Computed values

## rhombohedral Au4CaSc2Zn (R-3m)
DFT-r2SCAN results
density of states at the Fermi level with spin-orbit coupling: 0.62 per eV per atom

## MnNi6Ir (P4/mmm)
DFT-r2SCAN results
smallest nickel–nickel separation d_min: 2.51 Å
minimum Mn–Ni interatomic distance: 2.52 Å
minimum Ni–Ir interatomic distance: 2.52 Å

## tetragonal Ge4Ni3PdSr2 (P-4m2)
DFT-r2SCAN results
lightness in the CIE L*a*b* color space: 78
CIELAB red-green coordinate a*: 1
color parameter b*: 12
C* (CIELAB color): 12

## orthorhombic Bi2MgNa2Zn (Ibam)
r2SCAN+rVV10 results
volume per atom: 27 Å³ per atom

## monoclinic Cl2F4MoRb2 (C2/m)
r2SCAN+U results
electron density-of-states effective mass: 14 mₑ
effective density of states at the conduction band edge at 300 K: 1.3e+21 cm⁻³
CB1–CB2 separation within the CBM spin channel: 1.05 eV
effective mass (holes): 18 mₑ
hole DOS mass mdh: 10 mₑ
effective DOS Nv (T = 300 K): 8.1e+20 cm⁻³

## Be2CoBr6 (C2/c)
DFT-HSE06 results
theoretical VBM–CBM gap: 4.0 eV

## rhombohedral Ni9Ti2Zr (R-3m)
DFT-r2SCAN results
compression modulus: 204 GPa

## orthorhombic MgNSc2 (Cmcm)
DFT-r2SCAN results
average net Bader charge per Sc atom: 1.38 e
average net Bader charge per Mg atom: -0.60 e
average net Bader charge per N atom: -2.05 e